Computed values

Calculations on Sn on Hf's site next to Sr on Hf's site in monoclinic HfO2 (P21/c) (charge -1, spin 1/2, about C1 symmetry, nucleus: Sn with 6 O at 1.99 to 2.14 Å, part of the defect, 2.78 Å from the atom with the most spin) with DD-PBE0 on HSE06 geometries (remark: this charge is never the stable one) yield an atomic spin population (Voronoi partitioning) of -0.006 electrons.